When trigonal SrCaAu2Ga2 (P-3m1) (+1.5% uniaxial strain along [1-100], other dimensions held) is calculated with AM05, the density of states within about 0.2 eV of the Fermi level is 0.553 states/eV per atom.
When hexagonal ZrCuSn (P-6m2) is calculated with rev-vdW-DF2, the formation energy is -0.4 eV per atom.
We ran hybrid DFT (HSE06) on monoclinic Ba2CN2Cl2 (C2/m) and found that its calculated band gap is 5.1 eV.
We ran SevenNet-l3i5 (machine-learned potential) on tetragonal TiCu2Ge (P4/mmm) and found that its elastic constant C44 is 53.38 GPa, its Poisson's ratio (Hill average) is 0.347, its longitudinal speed of sound in a polycrystal is 4.985 km/s, its transverse speed of sound in a polycrystal is 2.415 km/s and its elastic Debye temperature is 335.9 K.
When monoclinic Ca2MgN2 (C2/m) (+1% biaxial strain in the (001) plane, other dimensions held) is calculated with hybrid DFT (HSE06), the calculated band gap is 1.1 eV.
When rhombohedral C3Si7 (R3m) is calculated with MS-B86bl, the volume is 13 Å³ per atom.
When cubic Mg7ZnSi4 (P-43m) is calculated with SCAN, the volume is 20 Å³ per atom.
We ran DFT (r2SCAN) on MgPd3Ag2 (P-3m1) (remark: without LO-TO splitting) and found that its highest zone-center phonon frequency is 243 cm⁻¹.
When hexagonal Pd6Ge2S (P-62m) is calculated with DFT (r2SCAN), the lattice constant a is 6.871 Å, the density is 10.07 g/cm³ and the mean distance to the nearest neighbour is 2.540 Å.
When tetragonal LiZn2ScSe4 (I-42m) (at 0.5 GPa) is calculated with DFT (PBEsol), the static dielectric constant is 10.
We ran DFT (PBEsol) on MgCdZn2O4 (Pmm2) and found that its shear modulus (Hill average) is 33.32 GPa, its Young's modulus (Hill average) is 91.86 GPa, its Poisson's ratio (Hill average) is 0.379, its longitudinal speed of sound in a polycrystal is 5.618 km/s and its transverse speed of sound in a polycrystal is 2.483 km/s.
When rhombohedral Mg3ZnSn2O8 (R-3m) is calculated with rigid-ion Morse (force field), the bulk modulus is 151 GPa.
When cubic Mo3Sn (Pm-3n) (on the lattice of Mo3Al) is calculated with HISS, the density of states within about 0.2 eV of the Fermi level is 0.413 states/eV per atom.
When trigonal Cd4Hg2SSe5 (P3m1) is calculated with PBE0+SOC, the calculated band gap is 1.3 eV.
We ran hybrid DFT (HSE06) on orthorhombic TaPt2 (Immm) (at 6 GPa) and found that its calculated band gap is 0.0 eV.
We ran DFT (PBEsol) on CoBiSe (Pmn21) and found that its elastic Debye temperature is 305.6 K.
When WHfVO6 (P2) is calculated with DFT (PBEsol), the formation energy is -2.3 eV per atom.
When monoclinic SrCaO4 (C2) (-1.5% biaxial strain in the (001) plane) is calculated with DFT (r2SCAN), the volume is 14 Å³ per atom.
When AsPO4 (Cmcm) is calculated with PBEsol+D3 (remark: doubtful), the hole mass (harmonic mean over directions) is 0.682 m_e.
We ran MACE-MPA-0 (machine-learned potential) on CaVZnF6 (P312) (+2.4% biaxial strain in the (0001) plane) (remark: without LO-TO splitting) and found that its highest zone-center phonon frequency is 411 cm⁻¹.
We ran DFT (r2SCAN) on orthorhombic InAl4Sb5 (Imm2) (-1.5% biaxial strain in the (001) plane) and found that its lattice constant a is 4.354 Å, its lattice constant b is 21.77 Å, its lattice constant c is 6.335 Å, its density is 4.601 g/cm³, its mean distance to the nearest neighbour is 2.672 Å and its shortest distance from In to its first shell of neighbours is 2.790 Å.
When ZrTiS4Br4 (C2) is calculated with PBEsol+DMFT, the largest lasting moment of a d shell in the paramagnet is 0.040 μB and the largest instantaneous moment of a d shell is 1.411 μB.
We ran DFT (r2SCAN) on orthorhombic BaMg2O3 (Immm) and found that its elastic Debye temperature is 525.1 K.
We ran MACE-MPA-0 (machine-learned potential) on tetragonal MoCu2 (P4/mmm) and found that its formation energy is 0.8 eV per atom.
When tetragonal In2Ga3As4P (I-4m2) is calculated with DFT (r2SCAN), the formation energy is -0.4 eV per atom.
We ran hybrid DFT (HSE06) on orthorhombic MnCo (Pmma) (+1% biaxial strain in the (001) plane) and found that its volume is 10 Å³ per atom.
When AgSn2Sb (R3m) is calculated with rev-vdW-DF2 (remark: doubtful: it includes the strain energy of another functional's geometry), the formation energy is 0.1 eV per atom.
When tetragonal NaLiCuPS4 (I-4) (-0.8% biaxial strain in the (001) plane) is calculated with DFT (PBEsol), the energy relative to the unstrained cell is 0.309 meV/atom and the mean in-plane stress, positive in tension is -0.326 GPa.
We ran MS-PBEl on FrRuCl2F4 (P-1) (remark: not the ground state) and found that its net magnetic moment is 0.4 μB per atom.
When tetragonal LaSb2B2N (I4/mmm) is calculated with DFT (PBEsol), the resistivity times mean free path, ρλ (along c) is 47.92 10⁻¹⁶ Ω m².
When PtPdNi2Si2 (P4mm) (-1.6% uniaxial strain along [001]) is calculated with DFT (r2SCAN), the mean transverse strain is 0.588 %.
We ran DFT (PBEsol) on orthorhombic Ta5W (Cmmm) and found that its resistivity at 300 K is 14 μΩ cm.